Calculated properties

crystal, symmetry, system, functional, remark, result
Sc5AgS8, F-43m, "biaxial ε∥ = -0.5%, (111) plane", DFT (PBEsol), -, "energy relative to the unstrained cell 0.416 meV/atom; mean in-plane stress, positive in tension -0.557 GPa"
Cr3Fe3Ga2, Pmmm, -, MACE-MPA-0 (machine-learned potential), -, lowest optical phonon at the zone centre (negative if imaginary) 84.71 cm⁻¹
MnCu4In, F-43m, parallel (FM) spin order, r2SCAN meta-GGA, -, net moment 0.69 μB per atom
TaW3Se8, Pmm2, -, rev-vdW-DF2, -, density of states within about 0.4 eV of the Fermi level 0.312 states/eV per atom
Ti3Ru, Fm-3m, at 5 gigapascals, PBEsol+DMFT, -, largest lasting moment of a d shell in the paramagnet 0.653 μB; largest instantaneous moment of a d shell 1.768 μB; mass enhancement of the quasiparticles 1.374
InGaAl2N3P, Imm2, -, SCAN, doubtful: it includes the strain energy of another functional's geometry, energy relative to the Cm order 4.955 meV/atom
Ga2Al6N6AsP, Cm, +1% uniaxial strain along [100], r2SCAN meta-GGA, -, lattice constant a 10.80 Å; lattice constant b 6.605 Å; lattice constant c 7.905 Å; density 3.923 g/cm³; mean distance to the nearest neighbour 1.963 Å; shortest distance from P to its first shell of neighbours 2.229 Å
Li4HF3, Pm-3m, [111] axis strained uniaxially by +0.75%, WC, -, "hole mass (harmonic mean over directions) 2.124 m_e; energy relative to the unstrained cell 0.209 meV/atom; uniaxial stress, positive in tension 1.067 GPa"
Co4NiCu3, R-3m, -, DFT (PBEsol), -, density of states within about 0.2 eV of the Fermi level 1.013 states/eV per atom; spin polarisation near the Fermi level -70.57 %; largest spin moment on one atom 1.711 μB
Nb6NiAg, Pm-3, -, DFT (PBEsol), -, lowest optical phonon at the zone centre (negative if imaginary) 99.04 cm⁻¹
Sn3SiO8, I-42m, -, rigid-ion Morse (force field), -, lowest optical phonon at the zone centre (negative if imaginary) -61.78 cm⁻¹
LiTiSn2O6, I4/m, -, r2SCAN meta-GGA, -, density of states within about 0.2 eV of the Fermi level 0.238 states/eV per atom